First-principles data

The reaction Ga* + 3 F* + 2 H2O(g) → Ga vacancy + GaF(OH)2(g) + 2 HF(g) at a top Ga atom (originally bonded to 5 F) on GaF3(01-12) at its fivefold site (2.01 nm² cell) was studied in RPBE//r2SCAN+rVV10 (remark: r2SCAN+rVV10 missed its lab check on which materials etch), where its overall reaction energy per atom removed equals 2.69 eV.

Within r2SCAN on r2SCAN+rVV10 geometries, the reaction La-O + HCl → La-Cl + H-O of one molecule with one La-O bond in amorphous La$_2$Si$_2$O$_7$ network (mean over 3 typical bonds) (remark: the same calculation in r2SCAN+rVV10 missed its lab check on reaction energies; a learned potential made the glass; the search is unsure in glasses with a metal; at some sites the attacked bond doesn't fully break; at some sites it includes a lasting rearrangement of the glass) is found to have a reaction energy relative to the gas-phase molecule and the pristine glass (negative = exothermic) of 0.23 eV.

an O dangling bond (backed by two Hf) with F in place of the O near the interface of amorphous HfO2 on monolayer MoS2 (1.2 Å into the amorphous HfO2 from interface 1) was studied in HSE06+D3(BJ) (remark: one site in one model), where its total spin magnetic moment (q = 0) equals 0.00 μ_B, its minimum bond length at the F atom (F–Hf bond), charge state 0 equals 2.092 Å and its IAO-based partial atomic charge on F at total charge 0 equals -0.52 e.

Within r²SCAN, interstitial B at the coincidence interface of Si-terminated NiSi2(111) with O-terminated α-quartz SiO2(0001) (most stable site, one solute atom per 0.88 nm², matched at 7:4 surface cells, rotated by 19.1°, SiO2 strained by 2.4% and 2.4%) (remark: an idealized interface, with no sites tried inside the SiO2; the partner has distorted) is found to have a solute-to-nearest-O distance for the B solute of 1.40 Å, a net Bader charge of the B solute of 0.19 e, a Hirshfeld magnetic moment of the B solute of 0.00 μ_B and a Voronoi polyhedral volume of the B solute atom of 11.5 Å^3.